DFT results

According to DD-PBE0 on r2SCAN+rVV10 geometries, Zr-substituted perovskite BaTiO₃ (4 Zr on Ti sites per 8 formula units) (one quasi-random cell, stress-free, space group Cc) (remark: not checked against measurements) has a calculated electronic band gap of 4.34 eV. According to DFT-r2SCAN, the hydrogen–arsenic complex (Hᵢ–As_Si) in α-quartz silica (total magnetic moment 1 μB for q = -1 and 0 μB for q = -2, metastable configuration at q = -1) (remark: one charge is never the lowest (negative U); the pair isn't bound at some charges; such barriers missed their lab check, and real ones can be far lower) has a ΔEb for electron capture, q = -1 (classical, from potential energy curves along the configuration coordinate) of 0.06 eV, a Marcus barrier for electron capture in charge state -1 of 0.05 eV and a nonradiative hole capture barrier in the Marcus approximation, charge state -2 before capture of 1.89 eV. At the harmonic transition-state theory on r2SCAN+rVV10//rev-vdW-DF2 level, Rh(CH₃)(CO)₂* → Rh(CO)₂* + CH₃* on Rh(111) (remark: the same calculation in rev-vdW-DF2 missed its lab check on barriers; the slab's lower magnetic state isn't used) shows a log₁₀ of the forward rate constant kf (s⁻¹) at 200 °C of 10.1, a log₁₀ of the forward rate constant kf (s⁻¹) at 300 °C of 10.5, a log₁₀ of the forward rate constant kf (s⁻¹) at 400 °C of 10.7 and a log10 of the reverse rate constant in s⁻¹ at 300 °C, per site at unit coverages of 8.8. According to r2SCAN+rVV10, the ligand transfer F* + SiCl(CH3)3 → Cl* + SiF(CH3)3, which hands Cl to a top Hf atom (originally bonded to 6 F) on (100) surface of HfF₄ (surface area of 1.52 nm² per cell) has a Bader charge of the reacting Hf at the TS of 2.89 e, a Bader charge of the reacting F at the TS of -0.78 e, a Bader charge of the reacting Si at the TS of 2.88 e and a Bader charge of the reacting Cl at the TS of -0.64 e. According to r2SCAN ΔSCF on HSE06 geometries, an O atom (bonded to 1 H at 1.03 Å, 1 C at 1.57 Å and 1 Si at 1.79 Å; bonded to the added H; 0.7 Å into the amorphous SiO2 from the interface at the C face (000-1) of 4H-SiC) at interstitial H (charge +1; 0.8 Å into the amorphous SiO2 from the interface at the C face (000-1) of 4H-SiC) in a stack of nitrogen-containing SiO₂ on the ±(0001) surfaces of 4H-SiC (remark: atoms' shifts narrowly missed their lab check; one small model of the interface) has a ΔEB(O 1s) referenced to the average line position inside the a-SiO₂ layer without the defect of 2.46 eV. According to B2GP-PLYP-D3(BJ)//ωB97X-D3(BJ), electron-impact dissociative attachment of HOCH₂CH₂OH gas forming HOCHCH₂OH and H⁻ (parent molecule: ethylene glycol) (remark: not checked against measurements) has a minimum energy thermochemically required for the reaction at 0 K of 3.40 eV. At the scalar-relativistic r2SCAN level, an isolated pair of neutral Zn and Se atoms (lowest electronic state found, the interaction energy over the bare nuclei's repulsion) (remark: not checked against measurements) shows a Coulomb screening function at an internuclear distance of 0.25 Å of 0.177, a Coulomb screening function at an internuclear distance of 0.3 Å of 0.140, a Coulomb screening function at an internuclear distance of 0.35 Å of 0.107, a Coulomb screening function at an internuclear distance of 0.4 Å of 0.0843, a Coulomb screening function at an internuclear distance of 0.45 Å of 0.0680 and a Coulomb screening function at an internuclear distance of 0.5 Å of 0.0551. According to HSE06 ΔSCF on r2SCAN geometries, substitutional bismuth in silicon (charge +1, atom: Si with 3 Si at 2.34 Å and 1 Bi at 2.62 Å, 2.6 Å from the defect) (remark: such values missed their lab check; one k-point can split like atoms by about 0.3 eV; the frozen core may make Si's shifts 10 to 20% too large) has a Si 2p core-level shift relative to the perfect crystal of 0.53 eV. According to r2SCAN-D4//ωB97X-D3(BJ), gaseous FeOF⁺ (quintet, cation of: fluorooxoiron) (remark: a ground state's spin is unsure) has a septet electronic energy relative to the quintet of 0.65 eV. At the r2SCAN-D4/SMD//B3LYP-D4 with no outer waters level, the aqueous conversion of [Ce(NH2O)(H2O)6]²⁺ (distorted dodecahedral, doublet, ligand bound by 1 O on N and 1 amine N) to [Ce(NH2O)(H2O)7]²⁺ (capped square antiprismatic, doublet, ligand bound by 1 O on N and 1 amine N) (balanced by liquid water; ligand, in any protonation state: hydroxylamine) (remark: not checked against measurements; Ce's f orbital was held fixed, which can move it by several kJ/mol) shows a standard Gibbs energy difference (products − reactants) at 25 °C of 1.9 kJ/mol. At the a collision-limit estimate on ωB97M-V//PBE0-D3(BJ) level, the gas-phase reaction Ge(NiPr2)4 → Ge(NiPr2)3 + NiPr2 (remark: not checked against measurements) shows an upper-bound log10 k(p→∞) at 200 °C, with k in s⁻¹ of -3.7, an upper-bound log10 k(p→∞) at 300 °C, with k in s⁻¹ of 0.7 and an upper-bound log10 k(p→∞) at 400 °C, with k in s⁻¹ of 3.7. At the r2SCAN ΔSCF on r2SCAN+rVV10 geometries level, a C atom (bonded to 3 H and C; one of 2 alike) of intact adsorbed iPrOH on am-Al₂O₃ with a surface F concentration of 7.2 at./nm² (at a coverage of 0.90/nm²) (remark: not checked against measurements; one small patch, and a learned potential made the glass; the surface is metastable, as it has a lower form) shows a core-level C 1s binding-energy shift (relative to C bonded to 3 H and C in gaseous iPrOH) of 0.78 eV, an initial-state part of the C 1s shift (relative to C bonded to 3 H and C in gaseous iPrOH) of 1.58 eV and a final-state (screening) part of the C 1s shift (relative to C bonded to 3 H and C in gaseous iPrOH) of -0.80 eV. According to ωB97M-V//ωB97X-D3(BJ), gaseous PbI3 (name: lead triiodide) has an I 5p character of the added electron's orbital in the geometry-optimised anion of 70 %, a Pb 6s character of the added electron's orbital in the geometry-optimised anion of 15 %, a Pb 6p character of the added electron's orbital in the geometry-optimised anion of 14 % and an RMS orbital radius of the additional electron in the relaxed negative ion of 2.8 Å. According to rev-vdW-DF2, (CH₃)₃CNH₂(a) → CH₃C(CH₂)(CH₃)NH₂(a) + H(a) on the W(110) facet (remark: this method missed its lab check) has an ETS − EIS, with the adsorbed reactant as initial state of 0.59 eV and a transition-state energy referenced to the vapor-phase reactant of -0.83 eV. According to B3LYP-D4/C-PCM, the first transition state of Si-Ge bond breaking in the wet etching of SiGe by aqueous HF₂⁻ (cluster model Si(GeH₃)(OH)₂-GeH₃) (no further explicit waters, etchant at 1 mol/L, associative path; at this point: Si-F forms) has a Si-Ge bond distance (bond to the leaving group) of 2.395 Å, a modulus of the imaginary frequency ωi of 85 cm^-1, an internuclear distance of the nascent Si–F bond of 2.202 Å and a bond angle between the attacking and departing groups of 79 deg. At the one-shot HSE06 on r2SCAN+rVV10 orbitals and geometries level, a substrate-free ZrO₂ film with a thickness of 4 cation layers, cut parallel to the (010) plane of the polar Pca21 crystal (P ∥ c, 2 × (O → 2 F) per face, 27 Å² cell) (remark: not checked against measurements; it may have no barrier to the lower form; only metastable; the k-mesh can miss a band edge) shows an ionization energy of the surface with the higher vacuum level of 10.40 eV, an ionization energy (IE) on the side with the lower vacuum energy of 8.64 eV, an electron affinity (EA) at the higher-vacuum-level face of 4.87 eV, an electron affinity (EA) on the lower-vacuum-level side of 3.11 eV and a calculated electronic band gap (counting any surface states) of 5.53 eV. At the transition-state theory on rev-vdW-DF2//r2SCAN+rVV10 level, the reaction PH3(g) → PH2* + H* (dissociative adsorption) at the two atoms of one dimer (bare Ge and bare Ge) on clean Ge(001)-(2×1) (A = 2.56 nm² per surface cell) (remark: r2SCAN+rVV10 missed its lab check on barriers) shows a log10 of the reaction rate per free site in s⁻¹ from the gas at 1 Torr and 300 °C of 1.5, a log10 of the reaction rate per free site in s⁻¹ from the gas at 1 Torr and 400 °C of 1.6, a log10 of the reaction rate per free site in s⁻¹ from the gas at 1 Torr and 500 °C of 1.7, a common logarithm of the rate constant in s⁻¹ for the adsorbed reactant to cross the barrier at 300 °C of 5.3, a common logarithm of the rate constant in s⁻¹ for the adsorbed reactant to cross the barrier at 400 °C of 6.3 and a common logarithm of the rate constant in s⁻¹ for the adsorbed reactant to cross the barrier at 500 °C of 7.1. According to scalar-relativistic LDA, the H–Mg pair (neutral atoms, isolated) (state: lowest found, energy reference: free atoms) (remark: not checked against measurements) has an energy relative to the separated atoms at R = 0.05 Å of 2542.0 eV, an energy relative to the separated atoms at R = 0.07 Å of 1641.4 eV, an energy relative to the separated atoms at R = 0.1 Å of 997.6 eV, an energy relative to the separated atoms at R = 0.125 Å of 710.7 eV, an energy relative to the separated atoms at R = 0.15 Å of 527.0 eV and an energy relative to the separated atoms at R = 0.2 Å of 312.8 eV. According to r2SCAN+rVV10//rev-vdW-DF2, dissociation of adsorbed SiF₃CH₃ into adsorbed SiF₂CH₃ and an adsorbed F atom on Si-terminated MnP-type RhSi(011) (axes b < a < c) (remark: the same calculation in rev-vdW-DF2 missed its lab check) has an ETS − EIS, with the adsorbed reactant as initial state of 0.74 eV and a transition-state energy referenced to the vapor-phase reactant of 0.35 eV. At the DFT-r2SCAN level, a Zn atom (bonded to 4 O; 2.50 Å from the defect) at interstitial H (charge +1; as a hydroxyl; nearest metals Zn at 2.5 Å, Zn at 2.5 Å, In at 2.7 Å, In at 2.9 Å and Zn at 3.1 Å) in amorphous indium zinc oxide with an atomic In:Zn ratio of 1:2 (remark: not checked against measurements; a learned potential made the glass; includes a lasting rearrangement of the glass; without the cell's charged background, about 0.2 eV higher per unit of positive charge; with the core hole its sign may differ) shows an initial-state Zn 1s core-level shift (CLS) from the mean Zn binding energy in the defect-free film of 0.19 eV and an initial-state Zn 1s core-level shift (CLS) from the same atom's binding energy in the pristine structure of 0.28 eV. According to DFT-r2SCAN, an O atom (bonded to 3 In and 1 Ga; 2.67 Å from the defect) at an O vacancy holding one H (charge +1; as H on metal; the missing O was bonded to 3 In and 1 Ga; nearest metals Ga at 1.9 Å, In at 2.2 Å, In at 2.5 Å, In at 2.8 Å and In at 3.2 Å) in amorphous indium gallium oxide with an atomic In:Ga ratio of 1:1 (remark: such values missed their lab check; a learned potential made the glass) has a nuclear quadrupole coupling constant C_Q of ¹⁷O of -1.40 MHz and an EFG asymmetry parameter η of 0.79. According to r2SCAN on r2SCAN+rVV10 geometries, C2/m β-Ga₂O₃ as a free-standing (-201) film of 6 cation layers (indexed on a 12.2 × 3.0 × 5.8 Å cell, 2×1 cell, with 1 × (O replaced by 2 F) on each face per 45 Å² cell) (remark: not checked against measurements) has an E_surf (mean of both faces, relative to the crystal and free HF and H2O at 0 K) of 0.40 J/m², an energy relative to the bulk β (C2/m) phase and free HF and H2O at 0 K of 93.9 meV per cation, a surface reaction energy for HF on the bare film, per O swapped for 2 F with H₂O eliminated (negative if downhill) of -1.896 eV and a vacuum-level difference ΔE_vac between the two sides (absolute value) of 0.00 eV. According to LAK on r2SCAN geometries, an O atom (bonded to 2 In and 1 Ga; 3.80 Å from the defect) at an O vacancy holding two H (charge +2; as one H on metal and a hydroxyl; the missing O was bonded to 4 In; nearest metals In at 2.1 Å, In at 2.2 Å, In at 2.3 Å, In at 2.3 Å and In at 3.4 Å) in amorphous indium gallium zinc oxide with an atomic ratio of In:Ga:Zn = 10:1:1 (remark: such values missed their lab check; a learned potential made the glass; the sign means little, as η is near 1) has a nuclear quadrupole coupling constant C_Q of ¹⁷O of -3.63 MHz. According to r2SCAN+rVV10, the reaction Si-O + HCl → Si-Cl + H-O of one molecule with one Si-O bond in amorphous silicon oxycarbide with 9% C and no H (modelled as Si42C10O64) (at one 1.68 Å bond picked for a low product, with the attacked Si bonded to 3 O and 1 C, and the leaving O to 2 Si at an angle of 125° to the bond, with the molecule beside it, before it reacts) (remark: the glass is a bond-switching model) has a d(Si–O) between the attacked and leaving atoms of 1.68 Å, a Si–Cl_mol distance at the attacked Si of 4.94 Å, a distance between the Cl of the molecule and the transferred H of 1.29 Å and an O(leaving)–H(transferred) distance of 3.80 Å.